Calculated properties

1. NiPdRu₂Sn₄Ta₄ (#82): DFT-HSE06 calculated energy band gap 0.86 eV